Simulation summary

crystal	space group	functional	result
LiY3MgAs4	P2/m	r2SCAN+rVV10	mean free path above which phonons carry half of the heat at room temperature (Boltzmann transport, r²SCAN) 41.1 nm; relative weight of four-phonon processes in the scattering of heat-conducting phonons at room temperature (r2SCAN Boltzmann transport) 7.9 %
Mg3VS4	P-6m2, no. 187	r2SCAN+rVV10	mean free path above which phonons carry half of the heat at room temperature (Boltzmann transport, r²SCAN) 15.8 nm; relative weight of four-phonon processes in the scattering of heat-conducting phonons at room temperature (r2SCAN Boltzmann transport) 12.0 %
La3Ga2AlCr2O12	I-42d	r²SCAN	mean free path above which phonons carry half of the heat at room temperature (Boltzmann transport, r²SCAN) 250.8 nm; relative weight of four-phonon processes in the scattering of heat-conducting phonons at room temperature (r2SCAN Boltzmann transport) 2.7 %
W7MoTe16	Pm, no. 6	r2SCAN+rVV10	mean free path above which phonons carry half of the heat at room temperature (Boltzmann transport, r²SCAN) 74.6 nm; relative weight of four-phonon processes in the scattering of heat-conducting phonons at room temperature (r2SCAN Boltzmann transport) 3.0 %
MgCd5As4	Pmmn, no. 59	r2SCAN+rVV10	mean free path above which phonons carry half of the heat at room temperature (Boltzmann transport, r²SCAN) 5.4 nm; relative weight of four-phonon processes in the scattering of heat-conducting phonons at room temperature (r2SCAN Boltzmann transport) 26.5 %
vanadium(II) sulfide	Cmcm, no. 63	r2SCAN+rVV10	mean free path above which phonons carry half of the heat at room temperature (Boltzmann transport, r²SCAN) 34.4 nm; relative weight of four-phonon processes in the scattering of heat-conducting phonons at room temperature (r2SCAN Boltzmann transport) 6.8 %
La6IrO12	R-3, no. 148	r²SCAN	mean free path above which phonons carry half of the heat at room temperature (Boltzmann transport, r²SCAN) 37.8 nm; relative weight of four-phonon processes in the scattering of heat-conducting phonons at room temperature (r2SCAN Boltzmann transport) 4.8 %
TlCuHfS3	Pnma, no. 62	r²SCAN	mean free path above which phonons carry half of the heat at room temperature (Boltzmann transport, r²SCAN) 5.7 nm; r2SCAN-BTE orientationally averaged lattice thermal conductivity at room temperature in the isotopically pure limit 0.94 W/(m K); relative weight of four-phonon processes in the scattering of heat-conducting phonons at room temperature (r2SCAN Boltzmann transport) 19.0 %